| Formula | Symmetry | Case | Functional | Remark | Result |
|---|---|---|---|---|---|
| reaction Al(CH3CH(CH2)CH3)(hfac)* → Al(hfac)* + CH3CH(CH2)CH3* on Al/Cu-terminated θ-CuAl2(101) | - | hfac: hexafluoroacetylacetonate | rev-vdW-DF2 | - | Al-C separation at the saddle point for the dissociating bond 2.61 Å; abs(ν$_{imag}$) at the TS, rigid slab 71 cm⁻¹; transition-state net Bader charge of the adsorbate -1.17 e; ΔE$_{ZPE}$‡ for the forward reaction -0.03 eV |
| m-HfO$_2$ | - | Li$_{\mathrm{i}}$-La$_{\mathrm{Hf}}$, charge +2, spin 1, about C1 symmetry, nucleus: La with 7 O at 2.29 to 2.44 Å, part of the defect, 2.38 Å from the atom with the most spin | r2SCAN on HSE06 geometries | the isotropic part lacks core polarization | ¹³⁹La isotropic hyperfine coupling constant 102 MHz; b(¹³⁹La) (A∥ = a$_{iso}$ + 2b) -18.5 MHz |
| amorphous phase of In-Ga-Zn-O with 5:1:3 cation stoichiometry | - | O atom (bonded to 2 In and 1 Zn; 3.79 Å from the defect) at interstitial H (charge +1; as a hydroxyl; nearest metals Ga at 2.5 Å, In at 2.6 Å, In at 2.6 Å, In at 2.9 Å and In at 3.1 Å) | LAK on r2SCAN geometries | such values missed their lab check; a learned potential made the glass | oxygen-17 quadrupolar coupling C_Q 3.18 MHz |
| amorphous InGaZnO4 with 6.9 OH per nm² | - | band of the C-C stretch of CH3 bonded to C (mixed with the wag of SiH2 bonded to N and O; the lower in wavenumber of 2 such; 2 modes per cell) at the reacting site before the step O-H* + O-SiH2(NEt2)* → (O)2SiH2* + HNEt2 (earlier: SiH2(NEt2)2 binds at O-H and loses NEt2 as HNEt2), 1.2 nm² cell | r2SCAN+rVV10 | one small patch, and a learned potential made the glass | bond length averaged over the stretching bonds 1.521 Å; k$_∥$ (Cartesian, interatomic, along the bond) 18.3 eV/Å²; fraction of the band's vibrational character from the assigned motion 25 % |
| amorphous phase of In-Ga-Zn-O with 4:1:1 cation stoichiometry | - | In atom (neighbours O at 2.07, 2.08, 2.12, 2.24 and 2.34 Å; nearest metal Zn at 3.00 Å; 2.47 Å from the defect) at an O vacancy with one H 3.5 Å away (charge 0; as H on metal; the missing O was bonded to 2 In, 1 Ga and 1 Zn; the metals nearest to the vacant site are Zn at 1.9 Å, In at 1.9 Å, Zn at 2.7 Å, In at 2.7 Å and In at 3.5 Å) | LAK on r2SCAN geometries | a learned potential made the glass; it may ionize in a larger cell; this form is never the stable one in HSE06 | s-like net spin within the atom's PAW radius 0.002 electrons; on-site p spin magnetisation within the PAW radius 0.002 electrons; d-projected spin population within the atomic PAW sphere 0.001 electrons |
| AuAl2 | Fm-3m | free-standing 1.1 nm thick (100) film, 7 atomic layers, both faces Al-terminated | RPBE on rescaled r2SCAN geometries | this method missed its lab check on elements' work functions | electron work function 4.29 eV |
| La$_2$Hf$_2$O$_7$ in the amorphous state | - | reaction La-O + HCl → La-Cl + H-O of one molecule with one La-O bond, at a representative 2.55 Å La–O bond, with the attacked La coordinated by 8 O, and the leaving O by 1 Hf and 3 La at 101°, 111° and 115° to that bond | r2SCAN+rVV10 | this method missed its lab check on reaction energies; a learned potential made the glass; other bonds change too; the search is unsure in glasses with a metal; the molecule falls apart with no barrier; the attacked bond doesn't fully break; includes a lasting rearrangement of the glass | Δ$_r$E relative to the infinitely separated molecule and glass, negative if exoergic -0.32 eV |
| Ga$_2$O$_3$ in the amorphous state | - | Ga atom (bonded to 5 O; 2.99 Å from the defect) at an O vacancy with one H 2.9 Å away (charge -1; as H on metal; the missing O was bonded to 3 Ga; the metals nearest to the vacant site are Ga at 1.3 Å, Ga at 1.6 Å, Ga at 2.6 Å, Ga at 3.5 Å and Ga at 3.5 Å) | LAK on r2SCAN geometries | such values missed their lab check; a learned potential made the glass; metals trap two of the electrons | C_Q(⁷¹Ga) 36.2 MHz |